DFT results

α-quartz SiO2(0001) surface with 9.7 geminal silanols/nm², band of the Si-O stretch of OH bonded to Si (2 modes per cell) at the reacting site before the step O-H* + HfCl4 → O-HfCl3* + HCl, simulation cell of 1.4 nm² / DFT-PBEsol (remark: such values missed their lab check in r2SCAN+rVV10) / harmonic vibrational frequency (intensity-weighted average) 927 1/cm